With r2SCAN, we obtain for Cl occupying the oxygen site in a-In2O3 (charge +1, as a chloride ion, with Cl bonded to In at 2.42 Å, In at 2.72 Å, In at 2.75 Å) (remark: a learned potential made the glass) a maximum harmonic wavenumber ν̃_max of the defect atoms, host held fixed of 308 cm-1 and a QTAIM charge of that Cl atom of -0.61 e.

With r2SCAN, we obtain for a substitutional chlorine impurity (Cl_O) in amorphous In-Ga-Zn-O of composition In:Ga:Zn = 5:1:3 (charge +1, as a chloride ion, with Cl bonded to In at 2.44 Å, Zn at 2.47 Å, In at 2.81 Å) (remark: a learned potential made the glass) a maximum harmonic wavenumber ν̃_max of the defect atoms, host held fixed of 278 cm-1 and a QTAIM charge of that Cl atom of -0.62 e.

With r2SCAN, we obtain for a-In-Ga-O (In:Ga = 1:5) containing an O_i defect (charge -2, as an oxide ion, with O bonded to Ga at 1.93 Å, Ga at 1.95 Å, Ga at 2.01 Å, In at 2.09 Å) (remark: a learned potential made the glass) a maximum harmonic wavenumber ν̃_max of the defect atoms, host held fixed of 633 cm-1 and a QTAIM charge of that O atom of -1.33 e.

Calculations on (O2)_i in a-InGaO (In:Ga = 2:1) (charge 0, as a triplet O2 molecule, with O bonded to In at 2.33 Å, In at 2.52 Å, and O bonded to In at 2.64 Å, In at 2.65 Å) with r2SCAN (remark: a learned potential made the glass) yield a maximum harmonic wavenumber ν̃_max of the defect atoms, host held fixed of 1343 cm-1 and an average Bader charge of those O atoms of -0.16 e.